Ta/1H-NbS2 free-standing monolayer with one S2 double vacancy, both S atoms of a column removed (one Ta atom), adatom at its binding site by rev-vdW-DF2 => Bader charge of Ta 0.65 e, Hirshfeld moment on Ta 0.00 μB, total magnetisation 0 μB, closest Ta–S distance 2.42 Å, closest Ta–Nb distance 2.52 Å
bare Ta(110) surface, surface Ta atom (bonded to 10 Ta, and to O of the adsorbate; level with the adsorbate-free surface's top heavy atom; one of 3 alike) beside reacted acetic acid (split into C2H3O (on Ta) and OH (on Ta)), adsorbate coverage of 0.81 per nm² by r2SCAN on r2SCAN+rVV10 geometries (remark: other products may be lower) => Ta Bader charge (ground state) 0.14 e, Ta Bader charge (core-hole state, incl. hole charge) -0.54 e, spread of initial-state Ta 4f7/2 binding-energy shifts over like sites (maximum minus minimum) 0.30 eV
bare, distorted (100) surface of cubic TaN, surface Ta atom (bonded to 5 N, and to O of the adsorbate; 0.6 Å below the adsorbate-free surface's top heavy atom; one of 2 alike) beside intact adsorbed acetic acid, adsorbate coverage of 0.65 per nm² by r2SCAN on r2SCAN+rVV10 geometries (remark: the thin slab distorts; the surface is metastable, as it has a lower form; at best metastable, as a reacted form is lower) => Ta Bader charge (ground state) 1.82 e, Ta Bader charge (core-hole state, incl. hole charge) 1.33 e, spread of initial-state Ta 4f7/2 binding-energy shifts over like sites (maximum minus minimum) 0.07 eV
Al3Sc in Pm-3m, Ta on Al's site at the antiphase boundary on (111), with a shift of 1/2[1-10] by r2SCAN (VASP) => net atomic charge of Ta from Bader analysis, site nearest the fault plane -0.8 e, d_min(Ta–Al) at the site closest to the fault plane 2.797 Å, off-site shift Δr(Ta) at the site closest to the fault 0.07 Å, QTAIM charge of Ta at a site remote from the fault -0.7 e, smallest tantalum–aluminum separation well away from the fault 2.820 Å, off-site shift Δr(Ta) at a site remote from the fault 0.00 Å
4H-SiC in P6_3mc, tantalum interstitial defect (Ta_{i}), 4H polytype, charge +1, atom: Ta with 6 C at 2.12 to 2.47 Å and 6 Si at 2.26 to 2.65 Å, part of the defect by r2SCAN => net Bader charge on Ta in the ground state 0.69 e
amorphous Ta2O5 surface with OH at an areal density of 4.7 nm⁻², surface Ta atom (bonded to 6 O; 2.8 Å below the surface's top heavy atom; one of 3 alike) by r2SCAN on r2SCAN+rVV10 geometries (remark: one small patch, and a learned potential made the glass; the surface is metastable, as it has a lower form) => Ta Bader charge (ground state) 2.96 e, Ta Bader charge (core-hole state, incl. hole charge) 2.86 e, spread of initial-state Ta 4f7/2 binding-energy shifts over like sites (maximum minus minimum) 0.34 eV
Ta single atom on a free-standing 1H-MoSe2 monolayer with a single O-for-Se substitution in the top Se layer, at the site where it settles coming from above by r2SCAN+rVV10 (remark: the atom pulls one of the sheet's from its place) => Bader charge of Ta 1.35 e, Hirshfeld moment on Ta 1.02 μB, total magnetisation 1 μB, closest Ta–O distance 1.85 Å, closest Ta–Mo distance 2.50 Å, closest Ta–Se distance 2.55 Å
TiAl3 in I4/mmm, Ta migration by the vacancy mechanism, on Al's site, paired with a vacancy of Al by r2SCAN => QTAIM charge of Ta in the ground-state configuration -0.34 e, μ(Ta) in the lowest-energy state 0.02 μB, ΔV_rel (ground state) -1.0 Å³, minimum Ta-Ti distance in the ground state 2.77 Å, minimum Ta-Al distance in the ground state 2.80 Å